Computed values

Q: What does PBE0-D3(BJ)//ωB97X-D3(BJ) give for the gas-phase abstraction W((CH3)3CN)2(N(CH3)2)2 + H → W((CH3)3CN)2(CH3NCH2)(N(CH3)2) + H2 (remark: the same calculation in ωB97M-V missed its lab check on activation energies)?
A: The doublet TS enthalpy relative to isolated reactants (T = 298 K) is -1.9 kJ/mol.

Q: What does PW6B95-D3(BJ)//ωB97X-D3(BJ) give for the gas-phase protolysis NbCp(CO)4 + HCOOH → Nb(HCOO)(CO)4 + CpH (remark: the same calculation in ωB97M-V missed its lab check on activation energies)?
A: The activation enthalpy at 298 K relative to the separated reactants on the singlet surface is 150.0 kJ/mol.

Q: What does r²SCAN-D4//ωB97X-D3(BJ) give for the gas-phase abstraction SiH3N(CH3)2 + CF3 → SiH2N(CH3)2 + CHF3 (remark: the same calculation in ωB97M-V missed its lab check on activation energies)?
A: The doublet TS enthalpy relative to isolated reactants (T = 298 K) is -2.6 kJ/mol.

Task: estimate the ωB97M-V//ωB97X-D3(BJ) result for gas-phase ligand exchange between MoI4 and SiH(CH3)3 to form MoHI3 and SiI(CH3)3 (remark: not checked against measurements).
Answer: ΔH‡(298 K) relative to separated reactants on the triplet surface 68.4 kJ/mol

Task: estimate the PW6B95-D3(BJ)//ωB97X-D3(BJ) result for the gas-phase abstraction Rh(acac)(cod) + CH3 → Rh(CH3C(O)CHC(CH2)O)(cod) + CH4 (acac: acetylacetonate, cod: 1,5-cyclooctadiene) (remark: the same calculation in ωB97M-V missed its lab check on activation energies).
Answer: doublet TS enthalpy relative to isolated reactants (T = 298 K) 29.2 kJ/mol

Q: What does ωB97M-V//ωB97X-D3(BJ) give for gas-phase ligand exchange between SiH3N(CH3)2 and BBr3 to form SiH2BrN(CH3)2 and BHBr2 (remark: not checked against measurements)?
A: The activation enthalpy at 298 K relative to the separated reactants on the singlet surface is 21.5 kJ/mol.

Task: estimate the ωB97M-V//ωB97X-D3(BJ) result for the gas-phase protonolysis NiCl2 + HN(CH3)2 → Ni(N(CH3)2)Cl + HCl (remark: this method missed its lab check on activation energies; the saddle lies below the separated products).
Answer: ΔH‡(298 K) relative to separated reactants on the triplet surface 51.1 kJ/mol

Task: estimate the PBE0-D3(BJ)//ωB97X-D3(BJ) result for the gas-phase silylation Cu(dmap)2 + Si2H6 → Cu(SiH3)(dmap) + SiH3OCH(CH2N(CH3)2)(CH3) (dmap: 1-dimethylamino-2-propoxide) (remark: not checked against measurements).
Answer: doublet TS enthalpy relative to isolated reactants (T = 298 K) 26.7 kJ/mol

Q: What does ωB97M-V//ωB97X-D3(BJ) give for the gas-phase reaction Hf(MeCp)2(CH3)2 + cyclo[CH2SiH2CH2SiH2] → Hf(CH2SiH2CH2SiH2(cyclo[CHCHCHCHC(CH3)]))(MeCp)(CH3)2 (second reactant: a molecular model of a carbosilane ring of two Si; surface modeled: a low-k organosilicate) (remark: not checked against measurements; another of the model's groups binds in the highest saddle, which may lie too low; part of the path wasn't followed, so the barrier may be higher)?
A: The activation enthalpy at 298 K relative to the separated reactants on the singlet surface is 211.9 kJ/mol.

Q: What does r²SCAN-D4//ωB97X-D3(BJ) give for the gas-phase ligand exchange Rh(C2H5)2Cl + Zn(C2H5)2 → Rh(C2H5)3 + Zn(C2H5)Cl (remark: not checked against measurements; the saddle lies below the separated products)?
A: The activation enthalpy at 298 K relative to the separated reactants on the singlet surface is -74.4 kJ/mol.

Q: What does PW6B95-D3(BJ)//ωB97X-D3(BJ) give for the gas-phase oxidative addition Rh(C2H4)(acac) + N2H4 → Rh(C2H4)(acac)(NH2)2 (acac: acetylacetonate) (remark: the same calculation in ωB97M-V missed its lab check on activation energies; spin-contaminated)?
A: The activation enthalpy at 298 K relative to the separated reactants on the singlet surface is 43.5 kJ/mol.

Q: What does ωB97M(2)//PBE0-D3(BJ) give for the gas-phase reaction CH3CH2N(CH3)CH3 → HN(CH3)2 + C2H4 (remark: the same calculation in ωB97M-V missed its lab check on main-group barriers)?
A: The activation enthalpy at 298 K (one step) is 269.3 kJ/mol.

Task: estimate the ωB97M-V//ωB97X-D3(BJ) result for the homogeneous gas-phase protolytic reaction between RhCl(CO)2 and CH3CH2OH producing Rh(CH3CH2O)(CO)2 and HCl (remark: this method missed its lab check on activation energies; the saddle lies below the separated products).
Answer: activation enthalpy at 298 K relative to the separated reactants on the singlet surface 29.8 kJ/mol

Task: estimate the ωB97M-V//ωB97X-D3(BJ) (ωB97X-V for some structures) result for the protolytic ligand substitution of ReCl5(g) with (CH3)3CNH2(g) that produces Re((CH3)3CNH)Cl4(g) and releases HCl(g) (remark: this method missed its lab check on activation energies; strong spin-orbit coupling is left out).
Answer: ΔH‡(298 K) relative to separated reactants on the triplet surface 0.3 kJ/mol

Task: estimate the r²SCAN-D4//ωB97X-D3(BJ) result for the homogeneous gas-phase protolytic reaction between SiBr4 and CH3C(O)OH producing SiBr3OC(CH3)(O) and HBr (remark: the same calculation in ωB97M-V missed its lab check on activation energies; part of the path wasn't followed, so the barrier may be higher).
Answer: activation enthalpy at 298 K relative to the separated reactants on the singlet surface 42.9 kJ/mol

Task: estimate the r²SCAN-D4//ωB97X-D3(BJ) result for the gas-phase oxidative addition Rh(EtCp)(CO) + CH3CH2I → Rh(C2H5)(EtCp)I(CO) (remark: the same calculation in ωB97M-V missed its lab check on activation energies; backside and radical paths weren't searched).
Answer: activation enthalpy at 298 K relative to the separated reactants on the singlet surface -42.3 kJ/mol

Q: What does r²SCAN-D4//ωB97X-D3(BJ) give for the gas-phase ligand exchange Ir(acac)3 + AlH3 → IrH(acac)2 + AlH2(acac) (acac: acetylacetonate) (remark: not checked against measurements; part of the path wasn't followed, so the barrier may be higher; a far lower saddle may exist)?
A: The activation enthalpy at 298 K relative to the separated reactants on the singlet surface is -53.3 kJ/mol.

Task: estimate the PW6B95-D3(BJ)//ωB97X-D3(BJ) result for the gas-phase oxidative addition IrH(CO)3 + HI → IrH2I(CO)3 (remark: the same calculation in ωB97M-V missed its lab check on activation energies).
Answer: activation enthalpy at 298 K relative to the separated reactants on the singlet surface -23.8 kJ/mol

Q: What does ωB97M-V//ωB97X-D3(BJ) give for the gas-phase protolysis Hf(N(CH3)2)3Cp + N2H4 → Hf(N(CH3)2)3(NH2NH) + CpH (remark: this method missed its lab check on activation energies)?
A: The activation enthalpy at 298 K relative to the separated reactants on the singlet surface is 82.0 kJ/mol.

Q: What does PW6B95-D3(BJ)//ωB97X-D3(BJ) give for the gas-phase abstraction SiH(N(CH3)2)3 + O → SiH(N(CH2)(CH3))(N(CH3)2)2 + OH (remark: the same calculation in ωB97M-V missed its lab check on activation energies)?
A: The ΔH‡(298 K) relative to separated reactants on the triplet surface is -20.4 kJ/mol.

Q: What does r²SCAN-D4//ωB97X-D3(BJ) give for the gas-phase addition MoO2(acac)2 + CH3OH → MoO(CH3O)(acac)2(OH) (acac: acetylacetonate) (remark: not checked against measurements; part of the path wasn't followed, so the barrier may be higher)?
A: The activation enthalpy at 298 K relative to the separated reactants on the singlet surface is 65.3 kJ/mol.

Task: estimate the r²SCAN-D4//ωB97X-D3(BJ) result for the gas-phase protolysis Ni(CH2CHCH2)Cp + HN(CH3)2 → Ni(N(CH3)2)Cp + CH3CHCH2 (remark: the same calculation in ωB97M-V missed its lab check on activation energies; the saddle lies below the separated products).
Answer: activation enthalpy at 298 K relative to the separated reactants on the singlet surface 52.3 kJ/mol

Task: estimate the r²SCAN-D4//ωB97X-D3(BJ) result for the homogeneous gas-phase protolytic reaction between TaCl5 and CH3SH producing Ta(CH3S)Cl4 and HCl (remark: the same calculation in ωB97M-V missed its lab check on activation energies; the saddle lies below the separated products).
Answer: activation enthalpy at 298 K relative to the separated reactants on the singlet surface 6.7 kJ/mol

Task: estimate the ωB97M-V//ωB97X-D3(BJ) result for the homogeneous gas-phase protolytic reaction between TaH3(CH3O)2 and H2 producing TaH4(CH3O) and CH3OH (remark: this method missed its lab check on activation energies; the saddle lies below the separated products).
Answer: activation enthalpy at 298 K relative to the separated reactants on the singlet surface 142.7 kJ/mol